Computed values

[ωB97M-V/SMD//B3LYP-D4 with no outer waters] aqueous [Fe(C2H3N3)(OH)(H2O)4]²⁺, octahedral, sextet, ligand bound by 1 ring N, protonated at ring N; ligand, in any protonation state: 1,2,3-triazole: Fe–N(ring) Wiberg bond index = 0.26, bond order between iron and coordinated OH⁻ from Wiberg analysis = 0.71, lowest Fe–OH2 Wiberg bond index = 0.16, highest WBI among the Fe–H2O bonds = 0.22
[ωB97M-V/SMD//B3LYP-D4 with no outer waters] triply charged cation [Fe(C3H4N2)(H2O)5]³⁺ in water, octahedral, sextet, ligand bound by 1 ring N, protonated at ring N; ligand, in any protonation state: imidazole: Fe–N(ring) Wiberg bond index = 0.36, lowest Fe–OH2 Wiberg bond index = 0.22, highest WBI among the Fe–H2O bonds = 0.26
[ωB97M-V/SMD//B3LYP-D4 with no outer waters] [Fe(C3H4N2)(OH)(H2O)4]2+ cation in aqueous media, octahedral, sextet, ligand bound by 1 ring N, protonated at ring N; ligand, in any protonation state: imidazole: Fe–N(ring) Wiberg bond index = 0.30, bond order between iron and coordinated OH⁻ from Wiberg analysis = 0.70, lowest Fe–OH2 Wiberg bond index = 0.16, highest WBI among the Fe–H2O bonds = 0.21
[ωB97M-V/SMD//B3LYP-D4 with no outer waters] [Fe(CH3N5)(OH)2(H2O)3]+ in aqueous media, distorted octahedral, sextet, ligand bound by 1 ring N, protonated at ring N; ligand, in any protonation state: 5-aminotetrazolate: Fe–N(ring) Wiberg bond index = 0.24, lowest Fe–OH Wiberg bond index = 0.55, maximum iron–hydroxide bond order (Wiberg) = 0.58, lowest Fe–OH2 Wiberg bond index = 0.13, highest WBI among the Fe–H2O bonds = 0.18
[ωB97M-V/SMD//B3LYP-D4 with no outer waters] [Fe(C6H5N3)(OH)(H2O)4]2+ cation in aqueous media, octahedral, sextet, ligand bound by 1 ring N, protonated at ring N; ligand, in any protonation state: benzotriazole: Fe–N(ring) Wiberg bond index = 0.26, bond order between iron and coordinated OH⁻ from Wiberg analysis = 0.72, lowest Fe–OH2 Wiberg bond index = 0.16, highest WBI among the Fe–H2O bonds = 0.22
[ωB97M-V/SMD//B3LYP-D4 with no outer waters] [Fe(CH3N5)(OH)(H2O)4]2+ cation in aqueous media, octahedral, sextet, ligand bound by 1 ring N, protonated at ring N; ligand, in any protonation state: 5-aminotetrazolate: Fe–N(ring) Wiberg bond index = 0.28, bond order between iron and coordinated OH⁻ from Wiberg analysis = 0.67, lowest Fe–OH2 Wiberg bond index = 0.17, highest WBI among the Fe–H2O bonds = 0.22
[ωB97M-V/SMD//B3LYP-D4 with no outer waters] triply charged cation [Fe(C3H4N2)2(H2O)4]³⁺ in water, octahedral, sextet, ligand bound by 2 ring N, protonated at ring N ×2; ligand, in any protonation state: imidazole: Fe–N(ring) Wiberg bond index = 0.34, lowest Fe–OH2 Wiberg bond index = 0.20, highest WBI among the Fe–H2O bonds = 0.24
[ωB97M-V/SMD//B3LYP-D4 with no outer waters] [Fe(CH2N5)(H2O)5]+ in aqueous media, octahedral, quintet, ligand bound by 1 ring N; ligand, in any protonation state: 5-aminotetrazolate: Fe–N(ring) Wiberg bond index = 0.23, lowest Fe–OH2 Wiberg bond index = 0.14, highest WBI among the Fe–H2O bonds = 0.16